Computed values

monoclinic HZO (Pm); WC; bulk modulus 241 GPa
tetragonal Cu1 Nb1 (P4/mmm); r2SCAN-L; volume 15.0 Å³ per atom
Hg4Zn2S3Te3 (P3m1), at 3 GPa; GGA-PBEsol; volume 26.3 Å³ per atom
tetragonal Ge2 Mn5 Ti1 (P-4m2), P = 12 GPa; r²SCAN (remark: doubtful); magnetic moment 0.96 μB per atom
cubic Rb3 Ta1 Te4 (I-43m); HSE; calculated smallest direct gap 2.089 eV; hole mass (harmonic mean over directions) 0.894 m_e
rhombohedral Ag2 Mg1 Ti4 Zn1 (R-3m); HSE (remark: doubtful); formation energy 0.08 eV per atom
monoclinic Al2 As3 B4 P1 Sb2 (Cm), +1.5% [010] uniaxial strain; r²SCAN; electron effective mass 0.16 electron masses
tetragonal Pd2 Pt1 V3 (P4/mmm), +2.4% axial strain along [110] at fixed cross-section; TPSS; density of states within about 0.2 eV of the Fermi level 0.917 states/eV per atom
tetragonal Be1 Cd4 S5 (I-4); HSE; lattice constant a 8.935 Å; lattice constant c 5.692 Å; density 4.524 g/cm³; mean distance to the nearest neighbour 2.333 Å; shortest distance from Be to its first shell of neighbours 2.135 Å; longest distance from Be to its first shell of neighbours 2.135 Å
tetragonal Bi1 Sb1 Sc2 Ti2 (I4mm); r²SCAN; formation energy -0.65 eV per atom
rhombohedral N3 P5 Pb4 (R3); PET-OMat-S (machine-learned potential); lowest optical phonon at the zone centre (negative if imaginary) 24.49 cm⁻¹
ScAgO2 (P63/mmc), on the lattice of LuAgO2; GGA-PBEsol; electron effective mass 0.58 electron masses
trigonal F6 Pt1 Zn1 (P-31c); LDA (remark: doubtful: it includes the strain energy of another functional's geometry); formation energy -1.99 eV per atom
Ga2AlB2As5 (Cm), +1% biaxial strain in the (010) plane; LDA; calculated band gap 0.51 eV
orthorhombic Be1 Cu1 Hg1 Se3 (Imm2), cell parameters taken from BeHgCuS3; r²SCAN; density of states within about 0.2 eV of the Fermi level 0.292 states/eV per atom
monoclinic Ca1 Ga1 O8 P2 (C2/m); LAK (remark: doubtful: it includes the strain energy of another functional's geometry); formation energy -2.52 eV per atom
FePS4 (C2/m); r2SCAN-L; magnetic moment 0.17 μB per atom
tetragonal Ag1 La5 S8 (I-4), (100)-plane biaxial strain: +1.6%, cell clamped out of plane; HSE; calculated band gap 2.53 eV
hexagonal Ag1 Bi2 Cu1 O4 (P-6m2); r²SCAN; density 7.599 g/cm³; mean distance to the nearest neighbour 2.049 Å; lattice constant a 3.687 Å; lattice constant c 12.13 Å; mean distance from the Bi site to its 6 nearest neighbours 2.395 Å
monoclinic Br1 Mn1 S2 Sb1 (C2/m); HSEsol; largest spin moment on one atom 4.537 μB
Co3Ir2Si5 (C2/m); HSE (remark: doubtful: it includes the strain energy of another functional's geometry); formation energy -0.30 eV per atom
tetragonal Nb2 Ta5 (I4/mmm); MACE-MPA-0 (machine-learned potential); formation energy 0.00 eV per atom
Te2SeSO8 (Cm); DD-r2SCANH; calculated smallest direct gap 5.301 eV
tetragonal Co1 Pt4 (I4/mmm), -0.8% biaxial strain parallel to (001); GGA-PBEsol; lattice constant a 2.699 Å; lattice constant c 19.35 Å; density 19.77 g/cm³; mean distance to the nearest neighbour 2.639 Å; shortest distance from Co to its first shell of neighbours 2.599 Å; longest distance from Co to its first shell of neighbours 2.699 Å
orthorhombic rubidium ferrate (Cmcm), collinear AFM, moments changing sign from one (001) plane to the next; HSE; magnetic moment 0.00 μB per atom
Fe4CoPd2Ni (I4/mmm), -1.2% biaxial strain in the (001) plane; PBEsol+DMFT; largest lasting moment of a d shell in the paramagnet 2.324 μB; largest instantaneous moment of a d shell 2.642 μB
tetragonal Cr3 Nb2 (I4/mmm); SevenNet-0 (machine-learned potential); formation energy 0.07 eV per atom
Mg3RuPd2InGe2 (Amm2); HISS; volume 16.7 Å³ per atom
monoclinic Al1 As4 Ga2 In1 (Pm), -0.75% [100] uniaxial strain; r²SCAN; volume 24.1 Å³ per atom
W5Ge3 (I4/mcm), +4.5% shear strain between [100] and [001]; BEEF-vdW; density of states within about 0.4 eV of the Fermi level 0.618 states/eV per atom
monoclinic Ag1 Cu6 Ni1 (P2/m), P = 7.5 GPa; r²SCAN; density of states within about 0.2 eV of the Fermi level 0.335 states/eV per atom
ruthenium, +1.6% biaxial strain parallel to (0001); SCAN; density of states within about 0.2 eV of the Fermi level 0.757 states/eV per atom; mean Fermi velocity 7.021 10⁵ m/s; energy relative to the unstrained cell 14.01 meV/atom; mean in-plane stress, positive in tension 10.34 GPa